Calculated properties

Crystal	Space group	System	Method	Remark	Specific surface energy [J/m²]	measured
hexagonal Y3RuGa3Ge2(10-10)	P-62m	17.9 Å film	DFT (LDA)	doubtful: it includes the strain energy of another functional's geometry	1.40	-
trigonal In4N3As(11-20)	P3m1	9.2 Å film	PBEsol+D3(BJ)	doubtful: it includes the strain energy of another functional's geometry	1.02	-
MgLa2	Cmcm	(100) surface, 3.8 Å film	DFT-r2SCAN	-	0.85	-
Pt5Sn	Cmmm	(010) surface, 11.9 Å film	DFT-r2SCAN	-	1.87	-
monoclinic ScHf2Zn9(1 0 0)	C2/m	8.4 Å film	r2SCAN+SOC	doubtful: it includes the strain energy of another functional's geometry	1.58	-
tetragonal TaMo3(0 0 1)	P4/nmm	12.7 Å film	EAM (force field)	-	2.32	-
rhombohedral Fe4Co3(0001)	R-3m	11.3 Å film	BEEF-vdW	doubtful: it includes the strain energy of another functional's geometry	2.42	-
Mg2CdZnO4	Cm	(010) surface, 8.3 Å film	MACE-MPA-0 (machine-learned potential)	-	0.98	-
Au3In5Sb	Imm2	(100) surface, 9.3 Å film	DFT-r2SCAN	-	0.56	-
In2Al3N5	C2	(100) surface, 3.6 Å film	DFT-PBEsol	-	2.10	-
monoclinic Hg3SSe2(0 1 0)	Cc	19.3 Å film	Stillinger-Weber (force field)	-	0.59	-
orthorhombic HfZr2N(1 0 0)	Cmc21	8.0 Å film	MACE-MPA-0 (machine-learned potential)	-	1.97	-
rhombohedral LiCrSe2(11-20)	R-3m	11.0 Å film	DFT-r2SCAN	-	0.86	-
fcc Co(1 1 1)	-	18.0 Å film	DFT-PBEsol	-	2.48	Co (Fm-3m): mean surface energy 2.282 J/m² (high temperature, near melting point)
tetragonal Mg2Rh3In(1 1 0)	P4/mmm	4.4 Å film	DFT-r2SCAN	-	1.60	-
NbPt2	Immm	(110) surface, 11.4 Å film	HISS	doubtful: it includes the strain energy of another functional's geometry	2.23	-
RhCo5Ni2	Pmmn	(100) surface, 10.1 Å film	PET-OMat-S (machine-learned potential)	-	2.04	-
hexagonal Pd3Ni3Ge2Si(10-10)	P-62m	10.7 Å film	DFT-HSE06	doubtful: it includes the strain energy of another functional's geometry	1.62	-
Ca2LaCu	P4mm	(110) surface, 10.2 Å film	PET-MAD-S 1.6 (machine-learned potential)	-	0.62	-
monoclinic SrW2O6(0 1 0)	C2/m	4.4 Å film	DFT-HSE06	-	0.96	-
cubic Rb2ReCl6(1 1 1)	Fm-3m	5.7 Å film	DFT-r2SCAN	not the ground state	0.09	-
LaIrAl3	I4mm	(100) surface, 10.7 Å film	DFT-PBEsol	-	1.48	-
B11 TiAu(1 0 0)	-	8.3 Å film	DFT-HSE06	doubtful: it includes the strain energy of another functional's geometry	2.04	-
orthorhombic CaYIr2Ga(0 1 0)	Imm2	8.6 Å film	HSEsol	doubtful: it includes the strain energy of another functional's geometry	1.59	-